- MgZrSb [I4/mmm, tetragonal], (001) facet, 7.4-Å-thick slab: r2SCAN work function 3.44 eV
- V2AlC [R3m], (11-20) surface, 4.3 Å film: HSE06 work function 4.10 eV
- Nb₂MoZn [P4/mmm, tetragonal], (110) facet, 4.6-Å-thick slab: rev-vdW-DF2 work function 4.92 eV
- gamma′-Ni3Al [Pm-3m], (311) surface, 4.2 Å film: PBEsol+SOC work function 4.74 eV
- Ca₂IrZn₆ [P-3m1, trigonal], (0001) facet, 11.9-Å-thick slab: r2SCAN work function 4.03 eV
- MgAuZn₂ [I-4m2, tetragonal], (100) facet, 8.1-Å-thick slab: rev-vdW-DF2 (remark: doubtful) work function 4.23 eV
- Mg₃Y₃Ir₂Au, (10-10) surface slab, approximately 13 Å thick, indexed in the unit cell of the ordered structure: HSE12s work function 2.94 eV
- ZrRh₅Al₄ [P4/mmm, tetragonal], (110) facet, 8.4-Å-thick slab: HISS work function 4.46 eV
- Cr₂AlC [R3m, rhombohedral], (11-20) facet, 7.0-Å-thick slab: PBEsol work function 4.09 eV
- VCr₂Mn [I4/mmm, tetragonal], (100) facet, 10.0-Å-thick slab: PBEsol work function 4.88 eV
- NiAlGe [F-43m], (110) surface, 3.9 Å film: HSEsol (remark: doubtful) work function 4.80 eV
- In₄Sn₅ [C2/m, monoclinic], (010) facet, 7.2-Å-thick slab: r²SCAN+SOC work function 4.11 eV
- Sc3RuPt2 [P-3m1], (10-10) surface, 11.8 Å film: GAM work function 3.38 eV
- Rh₂Pt [I4/mmm, tetragonal], (100) facet, 5.4-Å-thick slab: HSE06 work function 4.98 eV
- Hf₂Au₈Zn [Immm, orthorhombic], (001) facet, 12.7-Å-thick slab: HSE06 work function 4.22 eV
- Ca₆ZnAl [I4/mmm, tetragonal], (100) facet, 10.5-Å-thick slab: PBEsol work function 2.97 eV
- Nb5CrMn4 [P4/mmm], (101) surface, 11.9 Å film: PBEsol work function 4.05 eV
- Rh₄Pd [Immm, orthorhombic], (001) facet, 13.5-Å-thick slab: r2SCAN work function 4.78 eV
- Ni₂Si [P4/nmm, tetragonal], (100) facet, 8.5-Å-thick slab: LDA work function 5.04 eV; vs experiment: Ni2Si (Pnma): work function = 4.94 eV
- Ti2As [Pnma], (001) surface, 4.1 Å film: HSE06 work function 4.04 eV
- CaFe2SiP [I4mm], (100) surface, 3.9 Å film: PBEsol work function 3.92 eV
- Co₄PdNi [P-6m2, hexagonal], (11-20) facet, 5.1-Å-thick slab: r2SCAN work function 4.51 eV
- FeTi2Si2 [P4/mbm], (100) surface, 9.0 Å film: PBEsol work function 4.25 eV
- WAs₂ [C2/m, monoclinic], (010) facet, 6.6-Å-thick slab: PBEsol work function 4.79 eV